DFT results

H/Si$_{0.5}$Ge$_{0.5}$(100)-(2×1) (1 H per dimer atom) + HF (4.9 nm⁻²), recoil ejection of GeH2SiF3 from the surface, one run with GeH$_2$SiF$_3$ recoiling as a unit at an initial 4.507 eV along the outward normal, bound to the surface by 1 Ge–Si bond, its Ge starting 1.66 Å below the uppermost atom, 1.22 nm² supercell at 0 K | r2SCAN molecular dynamics (remark: may be off, as the trajectory didn't conserve energy well) | E$_{kin}$,⊥(GeH$_2$SiF$_3$) at t = 22.3 fs: 3.93 eV | E$_{kin}$,⊥(GeH$_2$SiF$_3$) at t = 47.8 fs: 2.99 eV | E$_{kin}$,⊥(GeH$_2$SiF$_3$) at t = 76.3 fs: 2.07 eV | E$_{kin}$,⊥(GeH$_2$SiF$_3$) at t = 110.8 fs: 1.24 eV | E$_{kin}$,⊥(GeH$_2$SiF$_3$) at t = 161.8 fs: 0.47 eV | E$_{kin}$,⊥(GeH$_2$SiF$_3$) at t = 404.8 fs: 0.00 eV